{"formula": "K2CdSnS4", "sg": "I-4", "xc": "PET-OMAD-S (machine-learned potential)", "remark": "without LO-TO splitting", "top zone-centre optical mode [cm-1]": 346}
{"formula": "SrNi2Ga2", "case": "(101)-oriented slab, about 12 Å thick (on the ordered crystal's own axes)", "xc": "HISS+SOC", "electron work function [eV]": 4.17}
{"formula": "MoVS3Se", "sg": "Pmm2, no. 25", "case": "neutral sulfur antisite on the selenium site (S_Se), 24-atom cell, from the pure elements", "xc": "mBEEF", "remark": "doubtful: it includes the strain energy of another functional's geometry", "E_form [eV]": -0.45}
{"formula": "TaPd2Cu(100)", "sg": "I4/mmm, no. 139", "case": "5.8 Å film", "xc": "r2SCAN", "electronic density of states near the Fermi level (within about 0.2 eV) [states/eV per atom]": 1.125}
{"formula": "ordered In0.375Ga0.625Se0.5S0.5", "sg": "P1, no. 1", "case": "neutral selenium monovacancy (VSe) (site 1 of 4), 32-atom cell", "xc": "HSE06+D3(BJ)", "computed largest spacing between adjacent energy levels near the Fermi level [eV]": 1.156, "computed occupied-unoccupied gap [eV]": 1.156}
{"formula": "SrCo2P4", "sg": "I4/mmm, no. 139", "xc": "r2SCAN", "cell parameter a [Å]": 6.576, "unit cell dimension c [Å]": 5.313, "density ρ [g/cc]": 4.761, "nearest-neighbor distance averaged over all atoms [Å]": 2.291, "avg. distance from Sr to its 24 NNs [Å]": 3.448}
{"formula": "ordered YSi1.5Ge1.5", "sg": "C2/m, no. 12", "xc": "PBEsol", "electronic density of states near the Fermi level (within about 0.4 eV) [states/eV per atom]": 0.349, "polycrystalline shear modulus in the Voigt-Reuss-Hill approximation [GPa]": 60.81, "Young's modulus E in the Hill approximation [GPa]": 148.5, "isotropic Poisson ratio (VRH)": 0.221, "longitudinal wave velocity of the polycrystalline aggregate [km s⁻¹]": 5.720, "polycrystalline transverse sound velocity [km s⁻¹]": 3.423}
{"formula": "NiCo2Se4(010)", "sg": "C2/m, no. 12", "case": "8.9 Å film", "xc": "PBEsol", "E_surf [J m-2]": 0.74}
{"formula": "NiSnBi", "case": "(11-20)-oriented slab, about 8 Å thick (on the ordered crystal's own axes), with Pb for the outermost Sn", "xc": "HSE06", "remark": "doubtful", "electronic density of states near the Fermi level (within about 0.2 eV) [states/eV per atom]": 0.380}
{"formula": "CaAg2Se2(11-20)", "sg": "P-3m1, no. 164", "case": "8.6 Å film", "xc": "HSE06", "ionization potential [eV]": 5.20}
{"formula": "Ag2ZnSiO4", "sg": "Pc", "case": "Ru substituting for Ag (site 2 of 2), 12.5% Ru", "xc": "LDA", "computed occupied-unoccupied gap [eV]": 0.000}
{"formula": "HRhS2", "sg": "Pmn2_1, no. 31", "case": "two-dimensional structure, 3 layers", "xc": "r²SCAN+D3(BJ)", "computed min. direct gap [eV]": 0.729}
{"formula": "CaCuBi(010)", "sg": "Pnma, no. 62", "case": "4.6 Å film", "xc": "SevenNet-0 (machine-learned potential)", "E_surf [J m-2]": 0.50}
{"formula": "CrSb3S8", "sg": "R-3m, no. 166", "case": "two-dimensional structure, 1 layer", "xc": "HSE06", "electronic density of states near the Fermi level (within about 0.2 eV) [states/eV per atom]": 0.218, "spin polarization near the Fermi level [%]": -8.99, "highest spin moment of any atom [μ_B]": 2.768}
{"formula": "orthorhombic ruthenium diboride", "case": "tin incorporated on the ruthenium sublattice (SnRu), 1 in 8", "xc": "TM", "electronic density of states near the Fermi level (within about 0.4 eV) [states/eV per atom]": 0.318}
{"formula": "Sr2CaCu2", "sg": "P4/mbm, no. 127", "case": "neutral copper monovacancy (VCu), 30-atom cell, from the pure elements", "xc": "HSE06", "remark": "doubtful: it includes the strain energy of another functional's geometry", "E_form [eV]": 0.35}